| Formula | Symmetry | Functional | Remark | Result |
|---|---|---|---|---|
| AlNbF8 | Amm2 | r2SCAN+D3(BJ) | doubtful | reciprocal of the direction-averaged inverse hole effective mass 8.902 mₑ |
| Ge$_{5}$C$_{3}$ | P$\bar{4}$3m, No. 215 | r²SCAN | - | minimum optical phonon frequency ω$_{min}$ at the Γ point (imaginary modes negative) 147.7 1/cm |
| PbSnGe$_{3}$Si | Cc, No. 9 | SevenNet-0 (machine-learned potential) | - | Voigt–Reuss–Hill shear modulus 12.31 GPa; aggregate Young's modulus Y (VRH) 34.09 GPa; Γ-point frequency of the computational cell's topmost phonon branch 342.8 1/cm; relative energy taking the Cm atomic ordering with 71% unlike-species pairs as zero 3.957 meV per atom; Poisson's ratio (Voigt–Reuss–Hill average) 0.384; aggregate compressional wave velocity V$_{P}$ 3.426 km/s |
| Ni$_{4}$VHfSi$_{4}$ | Cmmm, No. 65 | r²SCAN | doubtful: a missing or small moment may come from starting with too little spin, or none | density of states N(E) averaged over approximately E$_{F}$ ± 0.2 eV 0.639 states/eV per atom |